Task: estimate the r2SCAN+rVV10 result for tetragonal TaP(001) grown on cubic ScN(100).
Answer: interfacial dipole energy 1.01 eV

Task: estimate the r2SCAN with HSE06 band edges result for Nb substituting for Zr in ZrTiO4 (zirconium titanium oxide) (P2/c) (in the growth environment that most promotes this defect) (remark: further charges may be stable).
Answer: defect formation energy with EF halfway between the VBM and CBM -0.63 eV

Q: What does r²SCAN give for intermetallic Ni2AuIn (P4/mmm)?
A: The principal component of the electric field gradient at the gold site is -11.3 ×10²¹ V/m² and the EFG asymmetry parameter η at the Au site is 0.00.

Task: estimate the r2SCAN + SOC result for Mn3CP (Cmcm).
Answer: magnetic anisotropy constant K 0.0067 MJ/m³ and MCA energy 0.0008 meV per magnetic atom

Q: What does r²SCAN give for Mg2Ir5ZnB2 (magnesium iridium zinc boride) (P4/mbm)?
A: The EFG asymmetry parameter η at the Mg site is 0.16.

Q: What does r2SCAN with HSE06 band edges give for vanadium substituting for Cu in BaSrCu2Se2F2 (P4mm) (in the growth environment that most promotes this defect)?
A: The formation energy in the -4 charge state with the Fermi level at the valence band maximum is 13.64 eV.

Task: estimate the r²SCAN result for intermetallic NiAu3 (I4/mmm).
Answer: principal component of the electric field gradient at the nickel site -3.14 ×10²¹ V/m², EFG asymmetry parameter η at the Ni site 0.06, magnitude of the Ni quadrupole coupling constant 12.3 MHz and position of the highest-frequency peak in the nickel NQR spectrum 6.16 MHz

Q: What does r²SCAN give for RaFeCm2S5 (I4cm)?
A: The average volume per atom is 23 Å³/atom.

Task: estimate the r2SCAN+rVV10 result for LaAuSb (lanthanum gold antimonide) (P3m1).
Answer: magnitude of the Au quadrupole coupling constant 120 MHz and position of the highest-frequency peak in the gold NQR spectrum 59.8 MHz

Q: What does HSE06 give for Co at an interstitial site in melt-quenched amorphous tantalum-oxygen (28.6 at.% Ta and 71.4 at.% O) (mean value for the sites sampled) (remark: this method missed its lab check; a learned potential made the glass)?
A: The vertical level position in the gap measured from EV, charge change +3 to +2 is 2.51 eV, the +3 → +2 charge transition level below the conduction band bottom, atoms fixed in the relaxed structure of charge state +3 is 2.37 eV, the vertical level position in the gap measured from EV, charge change +1 to +2 is 2.61 eV and the +1 → +2 charge transition level below the conduction band bottom, atoms fixed in the relaxed structure of charge state +1 is 2.27 eV.

Task: estimate the r²SCAN result for intermetallic Zr3Rh2Ir (Cmmm).
Answer: principal component of the electric field gradient at the iridium site -1.20 ×10²¹ V/m², EFG asymmetry parameter η at the Ir site 0.80, magnitude of the Ir quadrupole coupling constant 23.7 MHz and position of the highest-frequency peak in the iridium NQR spectrum 13.1 MHz

Task: estimate the r²SCAN result for the 197Au nuclear gamma resonance (NGR) spectrum of intermetallic Sc3Au2In3 (P-62m).
Answer: gold quadrupole splitting Δ 0.78 mm/s, principal component of the electric field gradient at the gold site 7.37 ×10²¹ V/m² and EFG asymmetry parameter η at the Au site 0.00

Task: estimate the r²SCAN result for ZrFe2P2 (zirconium iron phosphide) (P-3m1) (remark: With all its spins parallel, the crystal lies 65 meV per spin above this order in r2SCAN, which is far more than in the model. So its spins don't follow the model, and none of these values can be relied on).
Answer: asymptotic Curie temperature -40 K

Q: What does r²SCAN give for La2ScAs2 (lanthanum scandium arsenide) (P4/mbm)?
A: The Dsw is 469 meV Å² and the exchange stiffness is 0.93 pJ/m.

Q: What does r²SCAN give for Ca2MgN (calcium magnesium nitride) (R-3m)?
A: The T_vis of a 10 nm film is 59 %.

Task: estimate the result of a dielectric-dependent hybrid + SOC for the LaLuO3/KNbO3 heterojunction, coherently strained to (001)-oriented SrZr0.75Hf0.25O3 (remark: the hole barrier from the first layer into the second missed its lab check).
Answer: VBO (first layer relative to the second layer) -0.202 eV